formula  case  functional  remark  ¹⁷O quadrupolar coupling constant C_Q [MHz]
amorphous-phase InGaZnO4  O atom (bonded to 2 Ga and 1 Zn; 3.86 Å from the defect) at interstitial H (charge +1; as a hydroxyl; nearest metals Zn at 2.4 Å, Zn at 2.5 Å, Zn at 2.5 Å, In at 2.7 Å and Ga at 2.9 Å)  HSE06 on r2SCAN geometries  such values missed their lab check; a learned potential made the glass  4.86